{"formula": "the gas-phase ion-pair formation e⁻ + CoOF2 → CoF2⁺ + O⁻ + e⁻", "xc": "CCSD(T)//ωB97X-D3(BJ)", "remark": "not checked against measurements; some of this molecule's thresholds have a large triples correction", "thermochemical threshold energy at 0 K [eV]": 11.81}
{"formula": "the gas-phase dissociative electron attachment e⁻ + HfCl(OH)3 → HfCl(OH)2⁻ + OH", "xc": "ωB97M-V//ωB97X-D3(BJ)", "remark": "not checked against measurements", "thermochemical threshold energy at 0 K [eV]": 4.97}
{"formula": "gas-phase dissociative ionization e⁻ + RuCp2 → RuCp⁺ + Cp + 2 e⁻", "xc": "B2GP-PLYP-D3(BJ)//ωB97X-D3(BJ)", "remark": "not checked against measurements", "thermochemical threshold energy at 0 K [eV]": 11.89}
{"formula": "gas-phase ion-pair formation e⁻ + MoCl3(OMe) → MoCl2(OMe)⁺ + Cl⁻ + e⁻", "xc": "r2SCAN-D4//ωB97X-D3(BJ)", "remark": "not checked against measurements", "thermochemical threshold energy at 0 K [eV]": 7.83}
{"formula": "gas-phase dissociative electron attachment e⁻ + guan → (CH3)2CHNCNCH(CH3)2 + NMe2⁻", "case": "parent molecule: the neutral radical of the N,N'-diisopropyl-2-dimethylamidoguanidinato ligand", "xc": "r2SCAN-D4//ωB97X-D3(BJ)", "remark": "not checked against measurements", "thermochemical threshold energy at 0 K [eV]": 0.26}
{"formula": "the gas-phase ion-pair formation e⁻ + InMe2(nPr) → InMe2⁻ + nPr⁺ (rearranged) + e⁻", "xc": "r2SCAN-D4//ωB97X-D3(BJ)", "remark": "not checked against measurements", "thermochemical threshold energy at 0 K [eV]": 8.31}
{"formula": "the gas-phase ion-pair formation e⁻ + GaH2(AsH3) → GaH2⁻ + AsH3⁺ + e⁻", "xc": "CCSD(T)//ωB97X-D3(BJ)", "remark": "not checked against measurements", "thermochemical threshold energy at 0 K [eV]": 8.84}
{"formula": "gas-phase ion-pair formation e⁻ + Nb(NtBu)F2 → NbF2⁻ + NtBu⁺ (rearranged) + e⁻", "xc": "ωB97M-V//ωB97X-D3(BJ)", "remark": "not checked against measurements", "thermochemical threshold energy at 0 K [eV]": 9.98}
{"formula": "gas-phase DEA channel InCl2(NSi2H6) + e⁻ → InCl2⁻ + NSi2H6", "xc": "CCSD(T)//ωB97X-D3(BJ)", "remark": "not checked against measurements", "thermochemical threshold energy at 0 K [eV]": 0.01}
{"formula": "the gas-phase dissociative electron attachment e⁻ + Ir(hfac) → Ir⁻ + hfac", "case": "hfac: hexafluoroacetylacetonato", "xc": "B2GP-PLYP-D3(BJ)//ωB97X-D3(BJ)", "remark": "not checked against measurements", "thermochemical threshold energy at 0 K [eV]": 2.23}
{"formula": "ion-pair production in the gas phase (e + CF3CO → CO⁺ + CF3⁻ + e)", "case": "parent molecule: trifluoroacetyl radical", "xc": "PBE0-D3(BJ)//ωB97X-D3(BJ)", "remark": "not checked against measurements", "thermochemical threshold energy at 0 K [eV]": 12.94}
{"formula": "electron-induced heterolytic cleavage C2H5Cl → C2H5⁺ + Cl⁻ in the gas phase", "case": "parent molecule: chloroethane", "xc": "B2GP-PLYP-D3(BJ)//ωB97X-D3(BJ)", "remark": "not checked against measurements", "thermochemical threshold energy at 0 K [eV]": 8.06}